Q: What does LAK on r2SCAN geometries give for an O atom (bonded to 2 In and 2 Zn at 2.03 to 2.22 Å) in amorphous In-Zn oxide (In:Zn = 2:1) (defect-free, quenched sample 8) (remark: such values missed their lab check; a learned potential made the glass)?
A: The C_Q (e²qQ/h) of ¹⁷O is -1.75 MHz.

Q: What does rev-vdW-DF2 give for the band of the symmetric stretch of H bonded to two B (one mode per cell) at the reacting site after the step N-H* + B2H6 → N-B2H5* + H2 on β-phase Si₃N₄ (0001) surface with areal densities of 6.0 NH₂/nm² and 6.0 NH/nm² (slab model with a cell area of 1.5 nm²) (remark: such values missed their lab check in r2SCAN+rVV10; the product may have lower forms)?
A: The harmonic wavenumber is 1961 cm-1.